DFT results

Si5C3Ge2 (Imm2); LDA; N(E) within ~0.2 eV of E_F: 0.189 states/eV per atom